DFT results

According to HSE06, a (1 1 0) slab of tetragonal RuRhPt2Al4 (P4mm, tetragonal) (d_slab = 6.5 Å) has a density of states within about 0.2 eV of the Fermi level of 0.248 states/eV per atom.

At the PBEsol level, cubic Ba2TmNbO6 (Fm-3m, cubic) shows a density of states within about 0.4 eV of the Fermi level of 0.721 states/eV per atom, a spin polarisation near the Fermi level of -99.99 % and a largest spin moment on one atom of 1.820 μB.